DFT results

## FeCo4Mn (P3m1)
r2SCAN results
remark: without LO-TO splitting
maximum zone-center phonon frequency (no LO-TO splitting): 301 cm⁻¹

## B2 Re1 Ti1 (Amm2, #38)
PBEsol results
remark: without LO-TO splitting
maximum zone-center phonon frequency (no LO-TO splitting): 700 cm⁻¹

## As3 Ga2 In4 Sb3 (P3m1, #156)
PET-OMat-S (machine-learned potential) results
remark: without LO-TO splitting
maximum zone-center phonon frequency (no LO-TO splitting): 227 cm⁻¹

## Co2 Ga1 Ta1 (Fm-3m, #225), -1.2% biaxial strain in the (001) plane
PET-OMat-S (machine-learned potential) results
remark: without LO-TO splitting
maximum zone-center phonon frequency (no LO-TO splitting): 210 cm⁻¹